First-principles data

1. ScMn2B2(116) (I4/mmm): r2SCAN specific surface energy 2.64 J/m^2
2. Nd3BiO6(111) (Ia-3): r2SCAN specific surface energy 0.72 J/m^2
3. V4SiC3(20-21) (P63/mmc): r2SCAN specific surface energy 2.14 J/m^2
4. Zr3SiO(010) (Cmcm): r2SCAN+rVV10 specific surface energy 1.89 J/m^2
5. Na2Ni3O5 (C2/m), (10-2) surface: r2SCAN+U+rVV10 specific surface energy 0.77 J/m^2
6. Sr4Hf3TiO12(1-10) (P-1): r2SCAN specific surface energy 1.29 J/m^2
7. LaPdAs(11-24) (P63/mmc): PBEsol specific surface energy 1.08 J/m^2
8. ordered KTe0.5S1.5(0001) (P-3): r2SCAN+rVV10 specific surface energy 0.29 J/m^2
9. Ag2In2Te3S(11-1) (C2): r2SCAN+rVV10 specific surface energy 0.41 J/m^2
10. Er3CuAl3Ge2(10-10) (P-62m): r2SCAN specific surface energy 1.22 J/m^2
11. PrIn2Sn(111) (P4/mmm): r2SCAN specific surface energy 0.61 J/m^2
12. Ta11RuSi24 (C2), (010) surface: PBEsol specific surface energy 2.40 J/m^2
13. Ba2MgCu2(013) (Immm): r2SCAN specific surface energy 0.48 J/m^2
14. Ag2HfBr6(10-14) (R-3): r2SCAN+D4 specific surface energy 0.15 J/m^2
15. YTl2(100) (Cmmm): r2SCAN specific surface energy 0.81 J/m^2
16. La2Ni4GeP3(103) (P4mm), no spin: r2SCAN specific surface energy 0.94 J/m^2